DFT results

Compound & Symmetry & Functional & Remark & Total magnetic moment per atom [μB per atom] \\
\hline
Cs$_7$S$_{12}$Sc$_4$V & P3m1, no. 156 & HSE06 hybrid DFT & - & 0.00 \\
NaLiC2O4·8H2O & P-1 & r²SCAN+rVV10 & - & 0.00 \\
O$_9$Sr$_3$TcTi$_2$ & P-3m1, no. 164 & r²SCAN+U & - & 0.00 \\
MgRu5 & C2 & r2SCAN meta-GGA & - & 0.00 \\
CuO$_4$Rb$_2$V & P2$_1$/c, no. 14 & r2SCAN meta-GGA & - & 0.00 \\
Cs$_4$InLiSn$_3$ & Cc, no. 9 & r2SCAN meta-GGA & - & 0.00 \\
CO$_4$Ti & P-1, no. 2 & r²SCAN+rVV10 & - & 0.00 \\
CuO$_{20}$V$_8$ & P-1, no. 2 & r2SCAN meta-GGA & the magnetic order is undecided & 0.03 \\